With PBE0-D3(BJ)//ωB97X-D3(BJ), we obtain for the gas-phase electron-impact dissociative ionization e + MoOCl2 → MoCl2⁺ + O + 2e (remark: not checked against measurements) a thermochemical threshold energy at 0 K of 15.07 eV.

Calculations on a-Al2O3/a-InGaZnO4 interface with a nearby oxygen vacancy (at a depth of 5.1 Å in amorphous Al2O3 from interface 2, 3-fold coordinated by Al) with HSE (remark: one site in one model) yield a net spin moment (charge state +1) of 1 μB, a shortest distance across the vacancy, Al-Al (charge state +1) of 2.84 Å and a largest Hirshfeld spin of one atom, on Al (charge state +1) of 0.38 μB.

With LAK on r²SCAN geometries, we obtain for an O atom (bonded to 1 In and 2 Zn; to 1 In and 3 Zn without the defect; 3.92 Å from the defect) at an O vacancy (charge +2; the missing O was bonded to 2 In, 1 Ga and 1 Zn; nearest metals In at 1.9 Å, Zn at 2.0 Å, Ga at 2.4 Å, In at 2.6 Å and Zn at 3.2 Å) in amorphous indium gallium zinc oxide with an atomic ratio of In:Ga:Zn = 1:1:4 (remark: such values missed their lab check; a learned potential made the glass) a quadrupole coupling C_Q of ¹⁷O of 4.57 MHz.

Calculations on a freestanding (110)-oriented monoclinic ZrO2 (P21/c) thin film with a thickness of 8 cation layers (clean surface, 2×1 supercell) with r²SCAN+rVV10 (remark: not checked against measurements) yield a mean bond length of O bound to 2 cations (at the surface) of 1.99 Å, a mean Bader charge of O bound to 2 cations (at the surface) of -1.25 e, a mean bond length of O bound to 3 cations (at the surface) of 2.12 Å and a mean Bader charge of O bound to 3 cations (at the surface) of -1.32 e.

With HSE06 on r²SCAN geometries, we obtain for an O atom (bonded to 1 In, 1 Ga and 1 Zn at 1.84 to 2.15 Å) in InGaZnO4 (amorphous) (pristine structure from quench run 1) (remark: such values missed their lab check; a learned potential made the glass) a quadrupole coupling C_Q of ¹⁷O of 5.08 MHz.

With r²SCAN ΔSCF on r²SCAN+rVV10 geometries, we obtain for a C atom (in C6H7; bonded to 3 H and C) of reacted Pt(MeCp)Me3 (split into C3H9Pt (on Si and Ti) and C6H7 (on Ti)) on TiSi2(001) (Strukturbericht C54, clean surface) (coverage = 0.64/nm2) (remark: not checked against measurements; the thin slab distorts; the surface is metastable, as it has a lower form; other products may be lower) a core-level C 1s binding-energy shift (relative to C bonded to 3 H and C in gaseous Pt(MeCp)Me3, after adding the adsorbate-free surface's work function) of -1.77 eV, an initial-state part of the C 1s shift (relative to C bonded to 3 H and C in gaseous Pt(MeCp)Me3, after adding the adsorbate-free surface's work function) of 0.19 eV and a final-state (screening) part of the C 1s shift (relative to C bonded to 3 H and C in gaseous Pt(MeCp)Me3, after adding the adsorbate-free surface's work function) of -1.96 eV.

Calculations on pseudomorphic nickel on iridium (110) with rev-vdW-DF2 (remark: the same calculation in r2SCAN+rVV10 missed its lab check on wetting; the program warned about an electronic state) yield a binding energy per atom of the first monolayer against free atoms (positive if bound) of 5.28 eV.

With LAK on r²SCAN geometries, we obtain for an In atom (neighbours O at 2.03, 2.13, 2.15, 2.17 and 2.24 Å; nearest metal Ga at 3.17 Å; 4.13 Å from the defect) at an O vacancy (charge +1; the missing O was bonded to 1 In, 2 Ga and 1 Zn; nearest metals Ga at 1.9 Å, Zn at 2.0 Å, In at 2.3 Å, Ga at 2.5 Å and Ga at 3.1 Å) in amorphous indium gallium zinc oxide with an atomic ratio of In:Ga:Zn = 1:2:1 (remark: a learned potential made the glass; this form is never the stable one in HSE06) a net s spin on the atom (in its PAW sphere) of 0.004 electrons, a net p spin on the atom (in its PAW sphere) of 0.001 electrons and a net d spin on the atom (in its PAW sphere) of 0.001 electrons.

With HSE, we obtain for interstitial-type H defect near the interface of a monoclinic HfO2(001) layer on non-crystalline SiO2 (1.5 Å from interface 1 in a-SiO2, bonded to 1 O for q = +1 and to 1 Hf + 1 Si for q = -1) (remark: one site in one model; shallow levels aren't counted) a stable charge with the Fermi level at the VBM of monoclinic HfO2 of 1 e and a stable charge with the Fermi level at the CBM of monoclinic HfO2 of -1 e.

With transition-state theory on r²SCAN+rVV10, we obtain for the reaction Si-N + H2O → Si-OH + H-N of one molecule with one Si-N bond in amorphous phase of Si4O5N2 (at one Si–N bond (1.75 Å) chosen for its low-lying transition state, where the attacked Si has 2 O and 2 N neighbors and the leaving N has 3 Si, at 115° and 129° to the bond) (remark: not checked against measurements; a learned potential made the glass; the attacked bond doesn't fully break; no tunnelling or back reaction) a log10 of the prefactor in s⁻¹ (including the zero-point term, 25 °C) of 14.4, a log10 of the rate constant in s⁻¹ (once the molecule is beside the bond, 400 °C) of 8.8, a log10 of the rate per bond in s⁻¹ (in equilibrium with the gas at 1 bar, 400 °C) of 5.0, a log10 of the prefactor in s⁻¹ (including the zero-point term, 400 °C) of 13.3, a log10 of the rate constant in s⁻¹ (once the molecule is beside the bond, 900 °C) of 10.4 and a log10 of the rate per bond in s⁻¹ (in equilibrium with the gas at 1 bar, 900 °C) of 5.0.

With r²SCAN+rVV10, we obtain for a freestanding HfO2 membrane with (111) faces and 5 cation layers, derived from the centrosymmetric Pbcn polymorph (indexed with a = 4.9 Å, b = 5.7 Å, c = 5.2 Å, coverage of 4 H2O per 48 Å² on each surface) (remark: not checked against measurements; some molecules are loosely bound and turn easily; sensitive to the arrangement of H; the k-mesh can miss a band edge) an electron affinity (from the bulk band edge, face with the higher vacuum level) of 1.92 eV and an electron affinity (from the bulk band edge, face with the lower vacuum level) of 1.50 eV.

Calculations on gaseous PGMEA (name: 1-methoxy-2-propyl acetate) with ωB97M-V without VV10//ωB97X-D3(BJ) yield a dipole moment of 2.16 D and a mean static electronic polarizability of 13.2 Å³.